Computed values

LDA predicts that Bi$_2$Sb$_2$S$_2$Te$_3$Se (space group Cm, #8) (remark: doubtful: it includes the strain energy of another functional's geometry) has an energy of mixing from BiSbSTe2 and BiSbSSe2 in the Cm structure of 12.46 meV/atom.